Computed values

Formula, Symmetry, Case, Method, Result
Ru3Ge7, No. 229, "neutral V_Ge (7-fold site), Ge-rich limit, 40-atom supercell", r2SCAN, formation enthalpy 1.97 eV
MgCd2ZnO4, P1, "neutral Zn vacancy, 32-atom cell", LDA, net spin magnetization integrated over the cell 1.978 Bohr magnetons; maximum atom-resolved spin moment 0.338 Bohr magnetons